DFT results

| Compound | Symmetry | System | Functional | Remark | Result | expt. |
|---|---|---|---|---|---|---|
| BiSb3Te6 | - | As substituting for Te (site 1 of 6) in a sheet, 1 in 12 | PET-OMat-S (machine-learned potential) | - | substitution energy 0.83 eV | - |
| barium aluminum tantalate | No. 225 | V_Al^{×} center, 40-atom cell, from the pure elements | MACE-MPA-0+D3(BJ) (machine-learned potential) | - | E_form 11.50 eV | - |
| ordered Al0.25Ga0.75N | No. 215 | - | PBE | - | direction-averaged optical dielectric constant 5.603 | - |
| ThCr2Si2-type BaPd2As2 | - | Sr_Ba center, 1 in 5 | r2SCAN+rVV10 | doubtful: it includes the strain energy of another functional's geometry | substitution energy 0.00 eV | - |
| In4Ga2Al3Sb3As6 | No. 8 | - | r2SCAN | doubtful: it includes the strain energy of another functional's geometry | formation enthalpy -0.35 eV/atom | - |
| CsGeBr2I | Pm | neutral Br-on-I antisite, 30-atom cell, from the pure elements | PBE | doubtful: it includes the strain energy of another functional's geometry | E_form -0.62 eV | - |
| rutile-type silicon(IV) oxide | - | (110) surface, 6.0 Å film | PBE+D3(BJ) | doubtful: it includes the strain energy of another functional's geometry | surface energy 1.24 J/m2 | SiO2 (amorphous): mean surface energy = 0.26 J/m² (296 K, total surface energy (enthalpy), heat of solution) |
| HfZr2CN2 | No. 156 | - | r2SCAN | - | electronic DOS in a window of about ±0.4 eV centered on the Fermi energy 0.273 states/eV per atom | - |
| cobalt monoboride | - | (100) thin film, about 8 Å thick, with Mn for the outermost Co | PBE | - | electronic DOS in a window of about ±0.2 eV centered on the Fermi energy 0.501 states/eV per atom; electron spin polarization in an energy window around EF -43.40 %; largest single-site spin moment (m_max) 2.824 μ_B | - |
| VWGe2Si2 | No. 65 | (010) surface, 12.0 Å film | PBE | - | electronic DOS in a window of about ±0.2 eV centered on the Fermi energy 0.531 states/eV per atom | - |
| β-Si3N4 | P63/m | C substituting for N (site 1 of 2), 1 in 16 | vdW-DF-cx | - | calculated electronic gap between occupied and empty levels 0.141 eV | - |
| wurtzite indium monophosphide | No. 186 | (10-10) surface, 14.4 Å film | PBE+D3 | - | E_vac − E_VBM 5.16 eV | InP (phase not stated): ionisation energy = 5.69 eV (photothreshold) |